According to r²SCAN molecular dynamics, the recoil ejection of F from the surface of Si(111) with an on-top H monolayer (one per top Si) plus an additional 3.5 HF per nm² (kick along the outward normal to the F atom, which has 1 F-Si bond to the surface and lies 0.28 Å below the highest atom, 1.15 nm² cell at 0 K, one trajectory after a recoil of 4.66 eV, the departing fragment being the kicked atoms with any ligands that hung on them, less any that have broken away) (remark: may be off, as the trajectory didn't conserve energy well) has a magnetic moment within the departing fragment's atomic spheres (at 8.06 fs) of 0.00 μB, a magnetic moment within the departing fragment's atomic spheres (at 17.01 fs) of 0.00 μB, a magnetic moment within the departing fragment's atomic spheres (at 36.51 fs) of 0.00 μB, a magnetic moment within the departing fragment's atomic spheres (at 56.01 fs) of 0.00 μB, a magnetic moment within the departing fragment's atomic spheres (at 146.01 fs) of 0.06 μB and a magnetic moment within the departing fragment's atomic spheres (at 285.51 fs) of 0.06 μB.
At the r²SCAN molecular dynamics level, the recoil ejection of AlO from the surface of initially clean Al(110) with 2.2 O atoms added per nm² (8.59 eV outward recoil normal to the surface applied to all of AlO including shared ligands, one trajectory, 6 Al-Al, 1 Al-O, 2 O-Al bonds to the surface, Al 1.29 Å below the highest atom, A = 0.90 nm², T = 0 K, fragment tracked as kicked atoms plus retained ligands, lost pieces excluded) shows a magnetic moment within the departing fragment's atomic spheres (at 8.66 fs) of 0.00 μB, a magnetic moment within the departing fragment's atomic spheres (at 17.92 fs) of 0.00 μB, a magnetic moment within the departing fragment's atomic spheres (at 29.14 fs) of 0.00 μB, a magnetic moment within the departing fragment's atomic spheres (at 40.02 fs) of 0.00 μB, a magnetic moment within the departing fragment's atomic spheres (at 53.2 fs) of 0.00 μB and a magnetic moment within the departing fragment's atomic spheres (at 69.17 fs) of 0.22 μB.
According to r²SCAN molecular dynamics, the recoil ejection of HfF2 from the surface of hydroxylated monoclinic HfO2(-111) (2.3 terminal and 2.3 bridging OH per nm²) with OH replaced by F at 3.1 per nm² (outward-normal kick to the whole HfF2 group incl. shared ligands, 5 Hf-O and 1 F-Hf bonds to the surface, Hf 1.85 Å below the highest atom, 1.31 nm² cell, 0 K, one trajectory, 17.37 eV recoil, departing fragment = kicked atoms plus ligands that stayed on them, minus any that broke away) (remark: may be off, as the trajectory didn't conserve energy well) has a magnetic moment within the departing fragment's atomic spheres (at 13.3 fs) of 0.00 μB, a magnetic moment within the departing fragment's atomic spheres (at 28.3 fs) of 0.00 μB, a magnetic moment within the departing fragment's atomic spheres (at 43.3 fs) of 0.00 μB, a magnetic moment within the departing fragment's atomic spheres (at 61.3 fs) of 0.00 μB, a magnetic moment within the departing fragment's atomic spheres (at 85.3 fs) of 0.00 μB and a magnetic moment within the departing fragment's atomic spheres (at 116.8 fs) of 0.00 μB.
At the r²SCAN molecular dynamics level, the recoil ejection of ZnF from the surface of fluorinated wurtzite ZnO(0001), with 5.6 bridging F per nm² (collective outward surface-normal recoil of 6.233 eV on ZnF with its co-shared ligands, 3 Zn-O, 1 Zn-F and 2 F-Zn substrate bonds, Zn 1.10 Å below the highest atom, 1.08 nm² cell, 0 K, one trajectory, ejecta = kicked atoms and ligands that came along, less those that separated) (remark: may be off, as the trajectory didn't conserve energy well) shows a magnetic moment within the departing fragment's atomic spheres (at 14.95 fs) of 0.00 μB, a magnetic moment within the departing fragment's atomic spheres (at 31.02 fs) of 0.00 μB, a magnetic moment within the departing fragment's atomic spheres (at 51.93 fs) of 0.00 μB, a magnetic moment within the departing fragment's atomic spheres (at 75.93 fs) of 0.00 μB, a magnetic moment within the departing fragment's atomic spheres (at 111.93 fs) of 0.00 μB and a magnetic moment within the departing fragment's atomic spheres (at 150.93 fs) of 0.00 μB.
According to r²SCAN molecular dynamics, the recoil ejection of Si(OH)2 from the surface of reconstructed OH-terminated amorphous SiO2 surface with 0.7 HF/nm² added (E_recoil = 16.64 eV applied to Si(OH)2 as a whole along the outward surface normal, 2 Si-O surface bonds, Si 2.52 Å below the topmost atom, 1.45 nm² cell, 0 K, single trajectory, desorbing fragment = kicked atoms and any ligands dragged along, minus those lost) (remark: a learned potential made the glass) has a magnetic moment within the departing fragment's atomic spheres (at 82.78 fs) of 0.00 μB, a magnetic moment within the departing fragment's atomic spheres (at 103.35 fs) of 0.01 μB, a magnetic moment within the departing fragment's atomic spheres (at 130.93 fs) of 0.00 μB and a magnetic moment within the departing fragment's atomic spheres (at 162.43 fs) of 0.00 μB.
At the r²SCAN molecular dynamics level, the recoil ejection of TiO3 from the surface of TiN(100) with O on N sites, 8.4 per nm², starting from the bare surface (outward-normal kick to the whole TiO3 group incl. shared ligands, 2 Ti-N and 12 O-Ti bonds to the surface, Ti 0.36 Å below the highest atom, 0.71 nm² cell, 0 K, one trajectory, 23.21 eV recoil, departing fragment = kicked atoms plus ligands that stayed on them, minus any that broke away) shows a magnetic moment within the departing fragment's atomic spheres (at 80.59 fs) of 0.95 μB, a magnetic moment within the departing fragment's atomic spheres (at 104.56 fs) of 0.21 μB, a magnetic moment within the departing fragment's atomic spheres (at 167.63 fs) of 0.09 μB, a magnetic moment within the departing fragment's atomic spheres (at 170.15 fs) of 0.11 μB and a magnetic moment within the departing fragment's atomic spheres (at 199.08 fs) of 0.12 μB.
According to r²SCAN molecular dynamics, the recoil ejection of ZrBr2 from the surface of initially bare monoclinic ZrO2(-111), then modified (O replaced by 2 Br: 5.3 per nm²) (kick along the outward normal to the group ZrBr2 as a whole, which has 2 Zr-O and 2 Zr-Br bonds to the surface and whose Zr lies 1.93 Å below the highest atom, 1.33 nm² cell at 0 K, one trajectory after a recoil of 12.04 eV, the departing fragment being the kicked atoms with any ligands that hung on them, less any that have broken away) (remark: may be off, as the trajectory didn't conserve energy well) has a magnetic moment within the departing fragment's atomic spheres (at 167.42 fs) of 0.00 μB, a magnetic moment within the departing fragment's atomic spheres (at 202.58 fs) of 0.00 μB, a magnetic moment within the departing fragment's atomic spheres (at 245.78 fs) of 0.00 μB and a magnetic moment within the departing fragment's atomic spheres (at 292.1 fs) of 0.00 μB.